At the r2SCAN+D3(BJ) level, V2Sn3S10 in C2/m shows a lattice constant a of 21.44 Å, a lattice constant b of 3.519 Å, a lattice constant c of 8.591 Å, a density of 4.122 g/cm³, a mean distance to the nearest neighbour of 2.444 Å and a β of the conventional cell of 104.6 °.